{"formula": "reactant complex of the gas-phase insertion Co(tmeda)Cl2 + SiF2 → Co(SiClF2)(tmeda)Cl", "case": "quartet; tmeda: tetramethylethylenediamine", "xc": "ωB97X-D3(BJ)", "distance between the Co and Cl atoms whose bond is broken in the reaction [angstrom]": 2.28, "Mayer bond order of the reaction's scissile Co–Cl bond": 0.66, "r(Co–Si) for the bond made in the reaction [angstrom]": 4.14, "Mayer bond index of the Co-Si bond that the reaction creates": 0.03, "r(Si–Cl) for the bond made in the reaction [angstrom]": 2.50, "Mayer bond index of the Si-Cl bond that the reaction creates": 0.49}
{"formula": "one C atom on free-standing graphene with a six-atom hole (one ring)", "case": "where it lands", "xc": "r2SCAN+rVV10", "distance from the centre plane of the sheet [angstrom]": 0.00, "net Bader charge of carbon [e]": -0.03, "magnetic moment on C within the projector augmented-wave sphere [μB]": 0.74, "shortest distance from the guest C to the sheet's C [Å]": 1.46, "maximum atomic displacement in the sheet [angstrom]": 0.25, "net spin magnetisation [μB]": 2}